Simulation summary

Task: estimate the r²SCAN+rVV10 result for hexagonal Zr-Ru-Ga compound Zr2RuGa3(20-21) surface [P63/mmc].
Answer: γ_surf 1.92 J m⁻²